dissociation of adsorbed CoCl₂ into adsorbed CoCl and Cl on Co/Si-terminated CoSi(100) with 20.5 preadsorbed Co atoms per nm², slab area 1.17 × 10⁻¹⁴ cm² per cell / r2SCAN+rVV10//rev-vdW-DF2 (remark: the same calculation in rev-vdW-DF2 missed its lab check on clean surfaces' barriers; the energy of spin polarization is rev-vdW-DF2's; the slab's lower magnetic state isn't used; may be off by tenths of an eV, from the treatment of spin; the top lies below the separated reactants or products) / reverse reaction barrier with respect to separately adsorbed products -0.04 eV